First-principles data

| crystal | space group | theory | volume [Å³/atom] |
|---|---|---|---|
| La2CoNiO5 | P-1 | MACE-MPA-0 (machine-learned potential) | 13.5 |
| FeTa2S6 | Cm | r²SCAN+D3(BJ) | 18.2 |
| TlCoBiCl6 | P312 | PET-OMat-S (machine-learned potential) | 31.5 |
| Al2TeSeS3 | Cm | SevenNet-0+D3(BJ) (machine-learned potential) | 23.7 |
| BaPbO2 | Pmc21 | r²SCAN+D3(BJ) | 19.7 |
| ZrTaAlC | P6_3mc | r2SCAN meta-GGA | 15.6 |
| IrRuRh3Pt2 | Cm | BEEF-vdW | 14.7 |
| SrCa3Y2O6 | Cm | MACE-MPA-0 (machine-learned potential) | 15.1 |
| La6RhCo2 | P-31m | r²SCAN+rVV10 | 31.6 |
| Ba4Zn2As2BiSb | Pm | DFT (PBEsol) | 34.2 |
| Ba2AlSiP | P2_1/m | HSE06 hybrid DFT | 32.5 |
| Na6H2ClF3 | Cm | HSE06 hybrid DFT | 14.7 |
| Pd2S3 | Pmmn | r²SCAN+D3(BJ) | 21.1 |
| BiSbS2I2 | Pmn2_1 | rev-vdW-DF2 | 30.2 |
| ScZrFeSiGe | Cm | r²SCAN+rVV10 | 16.2 |
| Cs2PdTe2 | Pbam | r2SCAN meta-GGA | 38.5 |